Simulation summary

When the band of the symmetric C-H stretch of CH3 bonded to O (3 modes per cell) at the reacting site before the step O-H* + O-Hf(OMe)3* → (O)2Hf(OMe)2* + MeOH (earlier: Hf(OMe)4 monomer binds at O-H and loses OMe as MeOH) on a-SiO2 surface at a coverage of 4.1 OH/nm² (1.5 nm² cell) is calculated with rev-vdW-DF2 (remark: such values missed their lab check in r2SCAN+rVV10; one small patch, and a learned potential made the glass), the intensity-weighted average harmonic wavenumber is 2903 cm⁻¹.
We ran RPBE on a Ta–N defect pair (Ta(W)–N(S)) in 2H-WS2 (space group No. 194) (2H polytype, at the measured lattice, charge 0, Cs symmetry, local vibrational mode: the 2nd highest of 4, mainly a stretch of Ta-N) and found that its harmonic vibrational frequency is 592 cm⁻¹.